Simulation summary

compound	system	functional	remark	⁷⁵As isotropic hyperfine coupling constant a_iso [MHz]	axial hyperfine interaction parameter b for ⁷⁵As (where A∥ = a + 2b) [MHz]
zinc-blende GaAs	Se_As–N_As center, charge 0, spin 1/2, about Cs symmetry, nucleus: As with 4 Ga at 2.44 to 2.50 Å, 2.5 Å from the atom with the most spin, mean of 2 alike	PBEsol on HSE06 geometries	this charge is never the stable one; the cell is far too small for this state; rough, as it's sensitive to the k-mesh; the isotropic part lacks core polarization; in a test radical the isotropic part was over 25% off the all-electron value	134	4.77